Simulation summary

ScRh₄Sn₃ (I4/mmm)
functional: DFT-r2SCAN
enthalpy of formation: -0.6 eV per atom

Ti₅FeZn₄ (P4/mmm)
functional: DFT-r2SCAN
enthalpy of formation: -0.2 eV per atom

C10H11FeN4O3S (P-1)
functional: r2SCAN+rVV10
enthalpy of formation: -0.2 eV per atom

Zr2NiAl8 (P4/mmm)
functional: DFT-r2SCAN
enthalpy of formation: -0.5 eV per atom

YHf4Ru5 (P4/mmm)
functional: DFT-r2SCAN
enthalpy of formation: -0.8 eV per atom

NaBaSbSe₃ (P2₁/c)
functional: r2SCAN+rVV10
enthalpy of formation: -1.3 eV per atom

C10H8N2 (P21/c)
functional: r2SCAN+rVV10
enthalpy of formation: 0.1 eV per atom

Gd3FeO6 (Cmc21)
functional: r2SCAN+U
enthalpy of formation: -3.3 eV per atom

Ir₅Ga₃ (Cmmm)
functional: DFT-r2SCAN
enthalpy of formation: -0.2 eV per atom

NdCrGe3 (P63/mmc)
functional: DFT-r2SCAN
enthalpy of formation: -0.4 eV per atom

Ni₄ZnAl (C2/m)
functional: DFT-r2SCAN
enthalpy of formation: -0.3 eV per atom

Ca3Ga2P4 (Pnnm)
functional: DFT-r2SCAN
enthalpy of formation: -1.1 eV per atom

Y₂H₂S (P-3m1)
functional: DFT-r2SCAN
enthalpy of formation: -1.4 eV per atom

Tl₂PuTe₃ (C2/m)
functional: r2SCAN+rVV10
enthalpy of formation: -0.8 eV per atom

K3Cu2CrCl9 (C2/m)
functional: r2SCAN+U
enthalpy of formation: -1.5 eV per atom

AgSnBi (R-3m)
functional: r2SCAN+rVV10
enthalpy of formation: 0.1 eV per atom